{"compound": "N₃NbRe₅", "space_group": "P6₃mc, hexagonal", "system": "neutral point defect V_{N}, under nitrogen-rich conditions", "method": "r2SCAN", "energy of formation [eV]": 0.3}
{"compound": "Ag₃Ba₂NaTe₉Y₃", "space_group": "Cmcm, orthorhombic", "system": "neutral point defect V_{Na}, under sodium-rich conditions", "method": "r2SCAN", "energy of formation [eV]": 2.5}
{"compound": "InO₆Sc₃", "space_group": "Ia3̄, cubic", "system": "neutral point defect V_{O}, under oxygen-rich conditions", "method": "HSE06", "energy of formation [eV]": 5.2}
{"compound": "Ag₃As₂Cs₇I₆K₂", "space_group": "R3̄m, rhombohedral", "system": "neutral point defect V_{I}, under iodine-rich conditions", "method": "r²SCAN+rVV10", "energy of formation [eV]": 3.8}
{"compound": "MgO₄SiV", "space_group": "P4₁22, tetragonal", "system": "neutral point defect Vac_{Si}, under silicon-rich conditions", "method": "r²SCAN+U", "energy of formation [eV]": 5.8}
{"compound": "NaS₄SiSr₄", "space_group": "C2, monoclinic", "system": "neutral point defect V_{S}, under sulfur-rich conditions", "method": "r2SCAN", "energy of formation [eV]": 4.8}
{"compound": "Al₈Nd₃O₄₈Sr₁₃Ta₈", "space_group": "I4̄, tetragonal", "system": "neutral point defect V_{O}, under oxygen-rich conditions", "method": "r2SCAN", "energy of formation [eV]": 6.0}
{"compound": "Mg₂Sb₂Sr₆Te₅", "space_group": "P3̄m1, trigonal", "system": "neutral point defect V_{Te}, under tellurium-rich conditions", "method": "r²SCAN+rVV10", "energy of formation [eV]": 4.7}
{"compound": "As₈Au₂CuLa₄", "space_group": "P1, triclinic", "system": "neutral point defect V_{La}, under lanthanum-rich conditions", "method": "r2SCAN", "energy of formation [eV]": 5.8}
{"compound": "Ir₄KO₂₄Sr₇Ta₄", "space_group": "P1, triclinic", "system": "neutral point defect V_{O}, under oxygen-rich conditions", "method": "r2SCAN", "energy of formation [eV]": 4.3}
{"compound": "MnSe₃V₂", "space_group": "P6₃/mmc, hexagonal", "system": "neutral point defect Vac_{Mn}, under manganese-rich conditions", "method": "r2SCAN", "energy of formation [eV]": 1.1}
{"compound": "CaHfN₂", "space_group": "Fd3̄m, cubic", "system": "neutral point defect V_{N}, under nitrogen-rich conditions", "method": "r2SCAN", "energy of formation [eV]": 3.0}
{"compound": "O₁₂Ta₃Tl₄W", "space_group": "R3̄m, rhombohedral", "system": "neutral point defect V_{O}, under oxygen-rich conditions", "method": "r²SCAN+rVV10", "energy of formation [eV]": 6.0}
{"compound": "Ba4Nb14O23", "space_group": "Cmmm", "system": "neutral O vacancy, O-rich", "method": "r2SCAN", "energy of formation [eV]": 6.1}
{"compound": "La₂MoN₆W", "space_group": "R3, rhombohedral", "system": "neutral point defect V_{N}, under nitrogen-rich conditions", "method": "r2SCAN", "energy of formation [eV]": 1.3}
{"compound": "Cd₂HgO₄Zn", "space_group": "P3m1, trigonal", "system": "neutral point defect V_{Cd}, under cadmium-rich conditions", "method": "r2SCAN", "energy of formation [eV]": 4.8}
{"compound": "Al₉Co₂", "space_group": "P2₁/c, monoclinic", "system": "neutral point defect V_{Co}, under cobalt-rich conditions", "method": "r2SCAN", "energy of formation [eV]": 2.5}
{"compound": "TlMg5Cd2InSe8", "space_group": "P2/m", "system": "neutral Cd vacancy, Cd-rich", "method": "r2SCAN", "energy of formation [eV]": 0.8}
{"compound": "BNbRu", "space_group": "Pmma, orthorhombic", "system": "neutral point defect V_{Nb}, under niobium-rich conditions", "method": "r2SCAN", "energy of formation [eV]": 3.1}
{"compound": "O₄ScY₂", "space_group": "Cmc2₁, orthorhombic", "system": "neutral point defect V_{O}, under oxygen-rich conditions", "method": "r2SCAN", "energy of formation [eV]": 6.4}
{"compound": "Ag₃NaO₆Th₂", "space_group": "C2/m, monoclinic", "system": "neutral point defect V_{O}, under oxygen-rich conditions", "method": "r2SCAN", "energy of formation [eV]": 4.3}
{"compound": "As₄Ca₈Cd₃MgTe₆", "space_group": "P3̄m1, trigonal", "system": "neutral point defect V_{Te}, under tellurium-rich conditions", "method": "r²SCAN+rVV10", "energy of formation [eV]": 4.5}
{"compound": "AlC₃Zr₄", "space_group": "P6₃/mmc, hexagonal", "system": "neutral point defect V_{Al}, under aluminum-rich conditions", "method": "r2SCAN", "energy of formation [eV]": 2.4}
{"compound": "Pd7Se4", "space_group": "P21212", "system": "neutral Se vacancy, Se-rich", "method": "r2SCAN", "energy of formation [eV]": 2.0}